Simulation summary

With MACE-MPA-0 (machine-learned potential), we obtain for orthorhombic Rh₆PdPt [Cmmm, no. 65] a shear modulus (Hill average) of 119.2 GPa, a Young's modulus (Hill average) of 309.2 GPa, a Poisson's ratio (Hill average) of 0.297, a longitudinal speed of sound in a polycrystal of 5.587 km/s, a transverse speed of sound in a polycrystal of 3.004 km/s and an elastic Debye temperature of 410.1 K.

Calculations on CdZn5SSe5 [P3m1] with Stillinger-Weber (force field) yield a shear modulus (Hill average) of 30.39 GPa, a Young's modulus (Hill average) of 78.78 GPa, an elastic constant C11 of 108.8 GPa, an elastic constant C12 of 44.47 GPa, an elastic constant C13 of 40.99 GPa and an elastic constant C33 of 108.6 GPa.